Calculated properties

Calculations on the (100) face of Co6Pd (I4/mmm, tetragonal) (t_film = 6.3 Å) with N12 yield a DOS within ~0.2 eV of EF of 1.259 states/eV per atom, a spin polarization near EF of -75.09 % and a maximum local spin moment of 1.806 Bohr magnetons. With HSE, we obtain for the (010) face of IrCo2Cu2Al5 (C2/m, monoclinic) (t_film = 8.0 Å) a DOS within ~0.2 eV of EF of 0.387 states/eV per atom. Calculations on neutral Sn_Si (site 2 of 9) in ordered Sn0.4375Si0.5625 (Cm, monoclinic) (supercell of 48 atoms) with r²SCAN yield an average displacement of first-nearest-neighbor atoms away from the defect site of 0.164 angstrom and a largest displacement of a host atom of 0.166 angstrom. Calculations on the (110) face of Co2PtCu2 (Immm, orthorhombic) (t_film = 8.4 Å) with r²SCAN yield a magnetic moment per atom of 0.81 μB/atom. Calculations on CoPt2Ni (I4/mmm) with PET-OMat-S (machine-learned potential) yield a volume per atom of 13.4 Å^3/atom. Calculations on the (010) face of Cd2HgS3 (Cmc2_1, orthorhombic) (t_film = 3.6 Å) with HSE yield a computed minimum vertical band gap of 2.580 eV. Calculations on Ni6In2N (Fm-3m) with GGA-PBEsol yield a DOS within ~0.4 eV of EF of 0.621 states/eV per atom. With GGA-PBEsol, we obtain for Zn2HgS3 (Cmc2_1, orthorhombic) a bulk modulus K of 72 GPa.